PET-MAD-S 1.6+D3(BJ) (machine-learned potential) run on Fr2NaAsBr6 [Fm-3m] finished: wavenumber of the lowest-lying optical phonon at the Brillouin zone centre (negative if imaginary) = 20.99 cm^-1
HSE06 run on CaZnO2 [P3_121] finished: theoretical energy gap = 4.0 eV
r²SCAN run on RuPt12Pd3 [P4/mmm], neutral missing Pt atom (site 4 of 5), supercell of 32 atoms finished: mean outward displacement of first-shell atoms from the defect site = -0.044 Å, maximum host-atom displacement = 0.126 Å
r²SCAN run on NiAu4Cu3 [Pmmm], neutral missing Cu atom (next to 8 Au, 2 Cu and 2 Ni), 32 atoms per supercell, pure elements as reference finished: defect formation energy = 0.5 eV
HSE06+D3(BJ) run on Pt3TaTeSe7 [Pm] (remark: doubtful: it includes the strain energy of another functional's geometry) finished: heat of formation = -0.5 eV per atom
r²SCAN run on KScSeTe(11-20) [R3m], thickness t = 4.1 Å finished: electron affinity (EA) = 2.8 eV
HSEsol run on InSnTe [R-3m] finished: theoretical energy gap = 0.2 eV
r²SCAN run on Ti3MoC3N(11-20) [R3m], thickness t = 7.6 Å finished: density of states within about 0.2 eV of the Fermi energy = 0.373 states/eV per atom